r²SCAN+rVV10 gives orthorhombic Cu2CdSnTe2Se2 [No. 42] a shear modulus G of 21 GPa and a Young's modulus (Y) of 55 GPa.

r2SCAN gives rhombohedral Mg3IrO6 (magnesium iridium oxide) [No. 148] a shear modulus G of 70 GPa and a Young's modulus (Y) of 180 GPa.

PBEsol gives orthorhombic Nb3B4 (niobium boride) [No. 71] a shear modulus G of 217 GPa and a Young's modulus (Y) of 521 GPa.

r2SCAN gives K2ThO3 [C2/c] a shear modulus G of 30 GPa and a Young's modulus (Y) of 79 GPa.